First-principles data

| Crystal | Case | Theory | ¹⁴N Fermi contact hyperfine constant [MHz] | Axial part b of the ¹⁴N hyperfine interaction (A∥ = a_iso + 2b) [MHz] | ¹⁴N NQCC [MHz] | EFG asymmetry parameter η | Atomic spin population (Voronoi partitioning) [electrons] | s-orbital spin population in the atom's PAW sphere [electrons] |
|---|---|---|---|---|---|---|---|---|
| wurtzite AlN | Sb on the N site (SbN), charge +2, spin 1, about Cs symmetry, nucleus: N with 4 Al at 1.85 to 1.92 Å, 3.15 Å from the atom with the most spin, mean of 2 alike | HSE06 hybrid DFT | 6.30 | 2.60 | -0.37 | 0.69 | 0.097 | 0.005 |